DFT results

| Crystal | Space group | Case | Functional | Remark | Result | measured |
|---|---|---|---|---|---|---|
| Ti4PAsBi2 | P2/m | - | BEEF-vdW | - | enthalpy of formation -0.5 eV atom⁻¹ | - |
| SrPdP | No. 109 | -1% [100] uniaxial strain | r2SCAN | - | V/N 22 Å³/atom | - |
| Ni₅AuSn₆ | No. 148 | - | LDA | - | near-Fermi-level density of states (DOS, window half-width ≈ 0.4 eV) 0.491 states/eV per atom | - |
| TlGa₃Al₂Sb₆ | No. 156 | - | HSE06 | doubtful: the gap is so narrow that the bands may be inverted | electron effective mass 0.05 m0 | - |
| In₄P₃Sb | No. 25 | - | HISS+SOC | - | V/N 27 Å³/atom | - |
| MgV₂F₆ | No. 12 | - | rVV10 | not the ground state | electron effective mass 0.61 m0 | - |
| LaY₂Rh₃C₆ | No. 5 | - | HSE06 | - | calculated bandgap energy 0.0 eV | - |
| TaW | No. 67 | - | r2SCAN | - | lattice parameter a 3.226 angstrom; lattice constant b 4.620 angstrom; unit cell dimension c 9.071 angstrom; mass density 17.92 g/cm³; avg. NN distance r_NN 2.740 angstrom | - |
| AgBS2 | C2/c | - | PBEsol0 | - | calculated bandgap energy 3.4 eV | - |
| MgNiSc2 | P4/mmm | - | r2SCAN | - | near-Fermi-level density of states (DOS, window half-width ≈ 0.4 eV) 0.727 states/eV per atom | - |
| Ga2SiTe | I-42d | - | LDA | - | enthalpy of formation -0.1 eV atom⁻¹ | - |
| Na2CaSbH | P4/mmm | - | PBEsol | - | V/N 21 Å³/atom | - |
| Ga3NPAs | P3m1 | at 5 GPa | HSE06 | - | calculated bandgap energy 0.0 eV | - |
| Mg2Rh4ZnSi | P4/mmm | - | HSE06 | - | near-Fermi-level density of states (DOS, window half-width ≈ 0.2 eV) 0.251 states/eV per atom | - |
| La2Ag3NiAl2 | P3m1 | on the lattice of La2Pd3NiAl2 | HSE06 | - | near-Fermi-level density of states (DOS, window half-width ≈ 0.2 eV) 0.583 states/eV per atom | - |
| RaNiBr6 | R-3m | - | PBEsol | - | stiffness matrix element C33 57.34 GPa; stiffness matrix element C44 9.23 GPa; ν (Hill average) 0.330; speed of sound (longitudinal, polycrystalline) 2.594 km s⁻¹; transverse wave speed c_T in a polycrystalline solid 1.307 km s⁻¹; Θ_D (elastic) 143.7 K | - |
| Nb₄Ru | No. 87 | - | PET-MAD-S 1.6 (machine-learned potential) | - | enthalpy of formation -0.2 eV atom⁻¹ | - |
| LuTaN₂O | No. 46 | - | MACE-MPA-0 (machine-learned potential) | doubtful | enthalpy of formation -2.0 eV atom⁻¹ | - |
| LiTiPdIn | No. 216 | - | SevenNet-l3i5 (machine-learned potential) | - | Hill shear modulus 26.87 GPa; E_VRH 74.12 GPa; stiffness matrix element C11 121.2 GPa; stiffness matrix element C12 92.54 GPa; stiffness matrix element C44 40.94 GPa; ν (Hill average) 0.379 | - |
| SrSnO₃ | No. 12 | - | r2SCAN | - | mass density 5.671 g/cm³; avg. NN distance r_NN 2.110 angstrom; lattice parameter a 11.28 angstrom; lattice constant b 3.937 angstrom; unit cell dimension c 6.753 angstrom; β angle of the conventional unit cell 96.75 degrees | SrSnO3 (orthorhombic, Pnma): density = 6.56 g/cm³ (powder, X-ray density) |
| PtPbBiO₆ | No. 149 | - | BLYP | - | enthalpy of formation -0.9 eV atom⁻¹ | - |
| Co₂AuSn₂ | No. 156 | 3 GPa | HSE06 | doubtful | V/N 18 Å³/atom | - |
| Sr₂Pd₃Ge | No. 166 | - | PBEsol | - | room-temperature resistivity 22 μΩ cm | - |
| Zr₂FeZn | No. 123 | - | r2SCAN | without LO-TO splitting | maximum zone-center phonon frequency (no LO-TO splitting) 213 1/cm | - |